Computed values

At the PBEsol, harmonic level, Re3SnAs6 [I4/mmm] (element: Sn) shows a PBEsol rms displacement of Sn along one axis at 298 K of 0.063 Å.

At the PBEsol, harmonic level, OsPaSn [P-62m] (element: Sn) shows a PBEsol rms displacement of Sn along one axis at 298 K of 0.068 Å.

According to PBEsol, harmonic, GeSnY [Cmcm] (element: Sn) has a PBEsol rms displacement of Sn along one axis at 298 K of 0.091 Å.